Computed values

4H-SiC [P63mc], Ga on C's site, 4H polytype, hexagonal (h) C site, charge -1, no free-carrier scattering, 1e20 defects/cm³, 300 K, relaxation-time approximation by PBEsol (partly with r²SCAN force constants) + T-matrix and Boltzmann transport (remark: the same calculation in r2SCAN missed its lab check on dopants that give free carriers; the defect's scattering is probably a little low) => 50% accumulation frequency of the lattice thermal conductivity 2.5 THz, phonon mean free path at 50% cumulative thermal conductivity 1500 nm